Simulation summary

Compound  Space group  Case  Theory  Remark  Result  expt.
Na3Ca2TaO6  No. 70  -  DFT-LDA  -  calculated largest gap near EF 4.189 eV; calculated HOMO-LUMO gap 4.189 eV  -
Ti4N3  No. 65  substitutional tin on the titanium site (5-fold site), substituted fraction x = 1/16  r2SCAN meta-GGA  -  energy of substitution 6.07 eV  -
Ca2SiS4  No. 70  substitutional yttrium on the calcium site, substituted fraction x = 1/8  MS0  doubtful  total spin magnetic moment of the cell 0.925 μ_B; highest spin moment of any atom 0.300 μ_B  -
stannite Cu2CdSiTe4  I-42m  Cr substituting for Cd, 1 in 4  GGA-PBEsol  -  energy of substitution 1.55 eV  -
Mg3Ir2RhIn3  P-62m  (10-10) surface, 19.9 Å film  HISS  -  average DOS within approximately ±0.2 eV of the Fermi level 0.306 states/eV per atom  -
GaAl2As3  Pm  neutral Al-on-As antisite (site 6 of 6), 24-atom cell  r2SCAN meta-GGA  doubtful  total spin magnetic moment of the cell 0.144 μ_B; highest spin moment of any atom 0.013 μ_B  -
IrF3(11-20) surface  No. 167  film thickness 12.4 Å  GGA-PBEsol  -  ionization potential 6.79 eV  -
SnGeTe2  No. 26  nanosheet, 3 monolayers  HSE06 hybrid DFT  doubtful  electron affinity χ 3.23 eV  -
wurtzite GaN  -  substitutional scandium on the gallium site, substituted fraction x = 1/18  r2SCAN meta-GGA  -  median optical excitation energy 7.901 eV  -
NiAs-type TiSe  -  substitutional bismuth on the titanium site, substituted fraction x = 1/18  r2SCAN meta-GGA  -  lattice constant a 3.490 angstrom; cell parameter along the c axis 6.803 angstrom; avg. dopant–NN distance (6 neighbors) 2.810 angstrom; change in average atomic volume 4.608 %  -
Ca2Pt3Zn  No. 166  neutral vacancy on the platinum sublattice, 24-atom supercell, referenced to the pure elements  MACE-MPA-0 (machine-learned potential)  -  energy of formation 2.30 eV  -
La2Sn2O7 pyrochlore  -  substitutional copper on the tin site, substituted fraction x = 1/8  PBE0  -  calculated largest gap near EF 2.308 eV; total spin magnetic moment of the cell 1 μ_B; highest spin moment of any atom 0.473 μ_B  undoped La2Sn2O7 (pyrochlore, Fd-3m): band gap = 4.3 eV
Sc2SbBi(010) surface  No. 57  film thickness 3.6 Å  r2SCAN meta-GGA  -  average nearest-neighbor distance 2.898 angstrom; slab thickness between the outermost nuclei 2.130 angstrom; minimum nearest-neighbour distance 2.880 angstrom  -
CdHgTe2  No. 156  -  r2SCAN meta-GGA  -  lattice constant a 4.637 angstrom; cell parameter along the c axis 7.604 angstrom  -
HfZrV2S8  No. 12  nanosheet, 2 monolayers  r²SCAN+D3(BJ)  -  ionization potential 6.26 eV  -
NbIrNi4  No. 216  neutral vacancy on the niobium sublattice, 24-atom supercell, referenced to the pure elements  r2SCAN meta-GGA  -  energy of formation 4.91 eV  -
Mg2Ga5  No. 139  neutral gallium-on-magnesium antisite defect, 28-atom cell, Mg-rich growth conditions  HSE06 hybrid DFT  doubtful: it includes the strain energy of another functional's geometry  energy of formation 1.05 eV  -
Co6Al5CdSi3  P31m  middle pair  BLYP  -  average DOS within approximately ±0.4 eV of the Fermi level 0.615 states/eV per atom  -
WMo2Ge4Si2(110) surface  No. 42  film thickness 8.0 Å  GGA-PBEsol  -  vacuum work function 4.74 eV  -
Sc4RhNi2(0001) surface  No. 166  film thickness 7.2 Å  DFT-LDA  -  vacuum work function 2.03 eV  -
TaRu5Si4(110) surface  No. 123  film thickness 6.2 Å  r²SCAN+D3(BJ)-ATM+SOC  -  vacuum work function 4.79 eV  -
Ba3SiO5  No. 140  substitutional lutetium on the barium site (8-fold site), substituted fraction x = 1/12  DFT-LDA  doubtful: the moment doesn't fit the electron count, so bands are partly filled on this k-mesh  total spin magnetic moment of the cell 0.899 μ_B; highest spin moment of any atom 0.222 μ_B  -
NbRh4Al5  No. 123  -  r²SCAN+D3(BJ)  doubtful: it includes the strain energy of another functional's geometry  ΔEf -1.02 eV atom⁻¹  -
MnCo5Ni4  No. 47  -  GGA-PBEsol  doubtful  polycrystalline longitudinal sound velocity 6.585 km s⁻¹; polycrystalline transverse sound velocity 3.738 km s⁻¹; Debye temperature (elastic) 567.8 K  -
CaLa2ThN4  I4/mmm  Lu substituting for Th, 1 in 4  r2SCAN meta-GGA  -  lattice constant a 5.120 angstrom; cell parameter along the c axis 10.63 angstrom; avg. dopant–NN distance (6 neighbors) 2.486 angstrom; change in average atomic volume -2.016 %  -
LaBiO4  C2/c  (001) surface, 8.3 Å film  DFT-LDA  -  electron affinity χ 5.23 eV  -
IrGa2  No. 189  -  GGA-PBEsol  without LO-TO splitting  top zone-centre optical mode 258 1/cm  -
KNaCd2Sb2(11-20) surface  No. 164  film thickness 9.6 Å  r2SCAN meta-GGA  -  surface energy 0.32 J/m2  -
GaAlBAs3  No. 6  -  PET-OMat-S (machine-learned potential)  -  Voigt–Reuss–Hill shear modulus 51.68 GPa; Hill-averaged Young's modulus 126.7 GPa; maximum zone-centre vibrational frequency of the computational cell 592.9 1/cm; Poisson's ratio from the Hill-averaged bulk and shear moduli 0.226; Vickers hardness (empirical model) 7.803 GPa; polycrystalline longitudinal sound velocity 5.644 km s⁻¹  -
Sr3Rh7Cu2  No. 12  -  r2SCAN meta-GGA  -  average DOS within approximately ±0.4 eV of the Fermi level 1.031 states/eV per atom  -
YPtAg2  No. 139  -  r2SCAN meta-GGA  -  average DOS within approximately ±0.4 eV of the Fermi level 0.293 states/eV per atom  -
In2BP3  No. 119  -  r2SCAN meta-GGA  -  lattice constant a 3.769 angstrom; cell parameter along the c axis 17.23 angstrom; mass density 4.524 g/cm^3; average nearest-neighbor distance 2.317 angstrom; minimum nearest-neighbour distance 2.151 angstrom  -